Simulation summary

r²SCAN+D3(BJ) predicts that BaCaAg2As2 (P-3m1) (remark: doubtful: it includes the strain energy of another functional's geometry) has an energy of formation of -0.90 eV per atom.
r²SCAN predicts that Cu_{Co} (6-fold site) in Co2Al5 (P6_3/mmc, no. 194) (1/8 substitution) has a lattice constant a of 7.664 Å, a lattice constant c of 7.484 Å, a mean distance from the doped site to its 6 nearest neighbours of 2.374 Å and a change in volume per atom of 0.853 %.
vdW-DF3-opt2 gives P_{As}[0] in Al6P2AsSb3 (P3m1, no. 156) (48-atom supercell, elemental reference states) (remark: doubtful: it includes the strain energy of another functional's geometry) a defect formation energy of -0.18 eV.
HSE predicts that V_{Sn}[0] (site 2 of 2) in BaSn2O3 (Pca2_1, no. 29) (24-site supercell) has a theoretical widest gap near the Fermi level of 1.483 eV and a theoretical gap between filled and empty levels of 0.140 eV.
GGA-PBEsol predicts that a neutral Ba vacancy (12-fold site) in Ba6RhSb2 (P31m) (27-atom cell) has a density of states within about 0.4 eV of the Fermi level of 0.770 states/eV per atom.
EV93 predicts that the (010) surface plane of roterbärite (CuPdBiSe3) (film thickness 11.9 Å) has an electron affinity of 4.36 eV.
HSE predicts that the (100) surface of Mg4NiO5 (C2/m) (12.8 Å film) has a largest spin moment on one atom of 1.729 μB.
HSE gives SrVAlS4 (P4/nbm, no. 125) a shear modulus (Hill average) of 18.43 GPa, a Young's modulus (Hill average) of 47.17 GPa, an elastic constant C11 of 55.86 GPa, an elastic constant C12 of 19.96 GPa, an elastic constant C13 of 17.49 GPa and an elastic constant C33 of 112.0 GPa.
PBEsol+U predicts that the (110) surface plane of Sc2CrF8 (C2/m, no. 12) (film thickness 10.2 Å) (remark: doubtful: it includes the strain energy of another functional's geometry) has a surface energy of 0.64 J/m².
SG4 gives As_{N} in Ba2NH (P-3m1, no. 164) (1/9 substitution) a substitution energy of 0.10 eV.
rVV10 predicts that Sn5Ge3Te4 (Cm) has a bulk modulus of 32 GPa.
GGA-PBEsol predicts that the (010) surface plane of Pd2AsTe (P2_1/c, no. 14) (film thickness 12.9 Å) has a surface energy of 0.84 J/m².
BLYP predicts that Re_{Si} in cubic CaSiO3 perovskite (1/8 substitution) has a net spin moment of the cell of 3.001 μB and a largest spin moment on one atom of 2.187 μB.
WC gives the (001) surface plane of YScPd (Pnma, no. 62) (film thickness 4.2 Å) (remark: doubtful: it includes the strain energy of another functional's geometry) a surface energy of 1.24 J/m².
DFT-LDA gives Al_{Fe} in Sc2FePt (Fm-3m, no. 225) (1/8 substitution) (remark: doubtful) a net spin moment of the cell of 0.002 μB.
HSE gives Pb_{Ag} (4-fold site) in YAg6Al4 (P-6m2, no. 187) (1/18 substitution) a density of states within about 0.4 eV of the Fermi level of 0.236 states/eV per atom.
vdW-DF gives the (110) surface plane of HfAuAg (P4/mmm, no. 123) (film thickness 9.9 Å) a density of states within about 0.2 eV of the Fermi level of 0.533 states/eV per atom.
r²SCAN+D4 gives F_{i}[0] in NaSr3Be3B3O9F4 (R3m, no. 160) (46-atom supercell, elemental reference states) (remark: doubtful: it includes the strain energy of another functional's geometry) a defect formation energy of -0.64 eV.
DFT-LDA predicts that S substituting for P in Ga3AlPAs3 (P3m1) (1 in 4) (remark: doubtful) has a net spin moment of the cell of 0.000 μB and a largest spin moment on one atom of 0.000 μB.
DFT-LDA predicts that the (100) surface plane of Au3In5Sb (Imm2, no. 44) (film thickness 9.3 Å) has a density of states within about 0.2 eV of the Fermi level of 0.407 states/eV per atom.
SevenNet-0 (machine-learned potential) predicts that MnAlGe (I4mm, no. 107) has a bulk modulus of 130 GPa.
r²SCAN gives CuAgGeS3 (P1, no. 1) a density of 4.680 g/cm³, a mean distance to the nearest neighbour of 2.275 Å, a lattice constant a of 6.528 Å, a lattice constant b of 6.620 Å, a lattice constant c of 6.727 Å and a mean distance from Cu to its 4 nearest neighbours of 2.299 Å.
r²SCAN gives Li_{Ag} in wurtz-stannite Ag2CdSnS4 (1/8 substitution) a substitution energy of -2.22 eV.
r²SCAN gives O_{i}[0] in hexagonal LaH3O3 (28-atom supercell, elemental reference states) a defect formation energy of 0.69 eV.